Simulation summary

Calculations on Y₆C₂Te₃Se (C2/m, no. 12) with DFT (r2SCAN) yield an absorption of a small sphere in water (400 to 700 nm) of 11 μm²/μm³ and an absorption of a small sphere in water (700 to 1350 nm) of 7.4 μm²/μm³. With r2SCAN+rVV10, we obtain for Pt₂NiBa₆ (C2/m, no. 12) a unscreened plasma energy of free electrons of 2.53 eV, a lowest plasmon of 6.64 eV, a plasmonic quality −ε1/ε2 at 633 nm of 0.16, a sunlight absorbed by an opaque piece of 53 %, a daylight through a 10 nm film of 46 % and a width of hyperbolic range of 0.00 eV. Calculations on Ag3Zn2Al3 (P-1) with DFT (r2SCAN) yield an electrons per atom (filled shells, Ag 4d) of 9.8, a band centre from the Fermi level (filled shells, Ag 4d) of -5.82 eV, an electrons per atom (filled shells, Zn 3d) of 10, a band centre from the Fermi level (filled shells, Zn 3d) of -7.97 eV, an electrons per atom (filled shells, Al 3p) of 2.7 and a band centre from the Fermi level (filled shells, Al 3p) of -4.11 eV. With DFT (r2SCAN), we obtain for Pd₁₂TiSb₃ (P4/mmm, no. 123) an electrons per atom (filled shells, Sb 5p) of 3.1 and a band centre from the Fermi level (filled shells, Sb 5p) of -4.95 eV.